Y₅Pd₂Sb (I4/mcm) by r2SCAN -> absolute value of the nuclear quadrupole coupling constant of antimony 32.4 MHz, highest zero-field quadrupole resonance frequency of the Sb nuclei 9.71 MHz
ScTi₂ZnN (P4/mmm) by r2SCAN -> absolute value of the nuclear quadrupole coupling constant of titanium 57.7 MHz, highest zero-field quadrupole resonance frequency of the Ti nuclei 12.3 MHz, zinc electric field gradient (V_zz) 0.22 ×10²¹ V/m², zinc electric field gradient (EFG) asymmetry parameter 0.00, absolute value of the nuclear quadrupole coupling constant of zinc 0.648 MHz, highest zero-field quadrupole resonance frequency of the Zn nuclei 0.194 MHz
SrPd4Zn2Al (R-3m) by r2SCAN -> absolute value of the nuclear quadrupole coupling constant of zinc 12.2 MHz, highest zero-field quadrupole resonance frequency of the Zn nuclei 3.66 MHz, aluminum electric field gradient (V_zz) -0.61 ×10²¹ V/m², aluminum electric field gradient (EFG) asymmetry parameter 0.00, absolute value of the nuclear quadrupole coupling constant of aluminum 2.15 MHz, highest zero-field quadrupole resonance frequency of the Al nuclei 0.646 MHz
KSr₂LaSe₄ (P2/m) by r²SCAN+rVV10 -> absolute value of the nuclear quadrupole coupling constant of lanthanum 32.7 MHz, highest zero-field quadrupole resonance frequency of the La nuclei 6.97 MHz
MnAsTe₄ (P2/m) by r²SCAN+rVV10 -> absolute value of the nuclear quadrupole coupling constant of arsenic 23.5 MHz, highest zero-field quadrupole resonance frequency of the As nuclei 13.3 MHz
Gd₃Mg₃InGa₂ (P6̄2m) by r2SCAN -> absolute value of the nuclear quadrupole coupling constant of magnesium 1.18 MHz, highest zero-field quadrupole resonance frequency of the Mg nuclei 0.318 MHz, indium electric field gradient (V_zz) -3.50 ×10²¹ V/m², indium electric field gradient (EFG) asymmetry parameter 0.20, absolute value of the nuclear quadrupole coupling constant of indium 65.3 MHz, highest zero-field quadrupole resonance frequency of the In nuclei 10.8 MHz
SrMgPt2Ga4 (Amm2) by r2SCAN -> absolute value of the nuclear quadrupole coupling constant of magnesium 8.25 MHz, highest zero-field quadrupole resonance frequency of the Mg nuclei 2.19 MHz
Gd₃WO₆Cl₃ (P6₃/m) by r2SCAN -> absolute value of the nuclear quadrupole coupling constant of chlorine 7.84 MHz, highest zero-field quadrupole resonance frequency of the Cl nuclei 4.11 MHz
RbNa₂PSe₄ (P4̄2₁c) by r²SCAN+rVV10 -> absolute value of the nuclear quadrupole coupling constant of sodium 2.38 MHz, highest zero-field quadrupole resonance frequency of the Na nuclei 1.20 MHz, phosphorus electric field gradient (V_zz) 0.197 ×10²¹ V/m², phosphorus electric field gradient (EFG) asymmetry parameter 0.00, selenium electric field gradient (V_zz) 48.6 ×10²¹ V/m², selenium electric field gradient (EFG) asymmetry parameter 0.06
MgTiF₅ (C2/c) by r²SCAN+U -> absolute value of the nuclear quadrupole coupling constant of titanium 27.8 MHz, highest zero-field quadrupole resonance frequency of the Ti nuclei 5.54 MHz
RbHf₂Cl₉ (P2/c) by r²SCAN+rVV10 -> absolute value of the nuclear quadrupole coupling constant of hafnium 328 MHz, highest zero-field quadrupole resonance frequency of the Hf nuclei 66.7 MHz
Ba₂ScPt₇As₃ (I4̄m2) by r2SCAN -> absolute value of the nuclear quadrupole coupling constant of scandium 0.360 MHz, highest zero-field quadrupole resonance frequency of the Sc nuclei 0.077 MHz
CaLaMnCrO₆ (Pc) by r²SCAN+U -> absolute value of the nuclear quadrupole coupling constant of lanthanum 46.6 MHz, highest zero-field quadrupole resonance frequency of the La nuclei 9.58 MHz, manganese electric field gradient (V_zz) -0.159 ×10²¹ V/m², manganese electric field gradient (EFG) asymmetry parameter 0.83, absolute value of the nuclear quadrupole coupling constant of manganese 1.27 MHz, highest zero-field quadrupole resonance frequency of the Mn nuclei 0.346 MHz
MgCuAl₂ (Cmcm) by r2SCAN -> absolute value of the nuclear quadrupole coupling constant of copper 4.74 MHz, highest zero-field quadrupole resonance frequency of the Cu nuclei 2.46 MHz, aluminum electric field gradient (V_zz) 0.85 ×10²¹ V/m², aluminum electric field gradient (EFG) asymmetry parameter 0.96, absolute value of the nuclear quadrupole coupling constant of aluminum 3.02 MHz, highest zero-field quadrupole resonance frequency of the Al nuclei 0.805 MHz
Ca₂Mg₂Zn (C2/c) by r2SCAN -> absolute value of the nuclear quadrupole coupling constant of magnesium 3.37 MHz, highest zero-field quadrupole resonance frequency of the Mg nuclei 0.929 MHz, zinc electric field gradient (V_zz) -2.42 ×10²¹ V/m², zinc electric field gradient (EFG) asymmetry parameter 0.01, absolute value of the nuclear quadrupole coupling constant of zinc 7.15 MHz, highest zero-field quadrupole resonance frequency of the Zn nuclei 2.15 MHz
Ba2NiRh3Sn4 (P-4m2) by r2SCAN -> absolute value of the nuclear quadrupole coupling constant of nickel 3.87 MHz, highest zero-field quadrupole resonance frequency of the Ni nuclei 1.94 MHz
BiNiTeO₆ (P3̄1c) by r²SCAN+U -> absolute value of the nuclear quadrupole coupling constant of nickel 0.329 MHz, highest zero-field quadrupole resonance frequency of the Ni nuclei 0.164 MHz, tellurium electric field gradient (V_zz) 2.80 ×10²¹ V/m², tellurium electric field gradient (EFG) asymmetry parameter 0.00, oxygen electric field gradient (V_zz) -11.5 ×10²¹ V/m², oxygen electric field gradient (EFG) asymmetry parameter 0.60
Ba2MnV2O8(OH) (P21/m) by r²SCAN+U -> absolute value of the nuclear quadrupole coupling constant of hydrogen 0.192 MHz, highest zero-field quadrupole resonance frequency of the H nuclei 0.146 MHz
NH3BH3 (Cmc21) by r²SCAN+rVV10 -> absolute value of the nuclear quadrupole coupling constant of boron 1.42 MHz, highest zero-field quadrupole resonance frequency of the B nuclei 0.713 MHz
ZrPd5As (P4/mmm) by r2SCAN -> absolute value of the nuclear quadrupole coupling constant of arsenic 54.8 MHz, highest zero-field quadrupole resonance frequency of the As nuclei 27.4 MHz
GdRuCu (Imma) by r2SCAN -> absolute value of the nuclear quadrupole coupling constant of ruthenium 50.6 MHz, highest zero-field quadrupole resonance frequency of the Ru nuclei 15.2 MHz, copper electric field gradient (V_zz) -5.48 ×10²¹ V/m², copper electric field gradient (EFG) asymmetry parameter 0.10, absolute value of the nuclear quadrupole coupling constant of copper 29.1 MHz, highest zero-field quadrupole resonance frequency of the Cu nuclei 14.6 MHz
BiScNbO₆ (P4₂nm) by r2SCAN -> absolute value of the nuclear quadrupole coupling constant of scandium 13.5 MHz, highest zero-field quadrupole resonance frequency of the Sc nuclei 2.86 MHz, niobium electric field gradient (V_zz) -6.00 ×10²¹ V/m², niobium electric field gradient (EFG) asymmetry parameter 0.85, absolute value of the nuclear quadrupole coupling constant of niobium 46.4 MHz, highest zero-field quadrupole resonance frequency of the Nb nuclei 7.26 MHz
Ti₂Ta₂Nb₅ (P1̄) by r2SCAN -> absolute value of the nuclear quadrupole coupling constant of tantalum 405 MHz, highest zero-field quadrupole resonance frequency of the Ta nuclei 84.8 MHz
Y₈ZnIn₃ (P6₃mc) by r2SCAN -> absolute value of the nuclear quadrupole coupling constant of indium 61.7 MHz, highest zero-field quadrupole resonance frequency of the In nuclei 9.72 MHz